At the DFT-r2SCAN level, Pt5YCa4 in No. 123 shows an atomic volume of 21 Å³/atom.

At the DFT-r2SCAN level, Ir2CoGe4 in No. 12 shows a total DOS at the Fermi energy calculated with SOC of 0.46 per eV per atom.

According to DFT-r2SCAN, Ga6Ag8Mg in No. 148 has an ε′(633 nm) of -24 and an imaginary part of the dielectric function at 633 nm of 19.

According to DFT-r2SCAN, Sn4Pd5Mg4 in No. 160 has a shortest Mg–Pd distance of 2.66 Å and a shortest Pd–Sn distance of 2.69 Å.

At the DFT-r2SCAN level, Zn2Ag5Sr5 in No. 12 shows an elastic constant C44 of 16.3 GPa, an elastic constant C55 of 13.3 GPa, an elastic constant C66 of 16.6 GPa, an elastic constant C15 of 4.1 GPa, an elastic constant C25 of -2.0 GPa and an elastic constant C35 of 4.2 GPa.

According to r²SCAN+rVV10, LiKTeI6 in No. 149 has an electron effective mass of 1.10 m₀.

According to r²SCAN+rVV10 shifted to the HSE06 gap, C20H20Cl2CoN4O10 in No. 2 has a refractive index at 589 nm for light polarized at 26° to a of 1.51, a principal refractive index at 589 nm (38° from b) of 1.82 and a n (λ = 589 nm, E at 39° to c) of 1.86.

According to DFT-HSE06, Nb3AsSe3 in No. 176 has a calculated band gap of 0.0 eV.